Simulation summary

formula & symmetry & functional & result \\
\hline
ZrTi2V & P4/mmm & r²SCAN & log moment slope with log volume 1.09; hydrostatic bulk modulus 107 GPa \\
hexagonal Ga$_{4}$Ti$_{5}$ & P6$_{3}$/mcm, hexagonal & r²SCAN & mean Bader basin volume (Ti) 12.0 Å³; mean Bader basin volume (Ga) 21.0 Å³ \\
FeRu2(CO)6Cl6·2H2O & P21/c & r2SCAN+U+rVV10 & nearest neighbours (H–O) 0.97 Å; nearest neighbours (C–O) 1.13 Å; nearest neighbours (Ru–C) 1.88 Å; nearest neighbours (Fe–O) 2.09 Å; nearest neighbours (H–Cl) 2.29 Å; nearest neighbours (Ru–Cl) 2.43 Å \\
Ba2TiGe2O8 & P4bm & r²SCAN & field gradient Vzz (Ba) -15.7 ×10²¹ V/m²; field gradient's asymmetry (Ba) 0.32; quadrupole coupling size (Ba) 89.9 MHz; highest NQR line (Ba) 45.7 MHz; field gradient Vzz (Ti) 0.99 ×10²¹ V/m²; field gradient's asymmetry (Ti) 0.00 \\